Computed values

[PBEsol] TaTiSi2C4 [P3m1, no. 156]: elastic constant C33 = 362.3 GPa, elastic constant C44 = 41.66 GPa, Poisson's ratio (Hill average) = 0.328, longitudinal speed of sound in a polycrystal = 7.238 km/s, transverse speed of sound in a polycrystal = 3.663 km/s, elastic Debye temperature = 535.3 K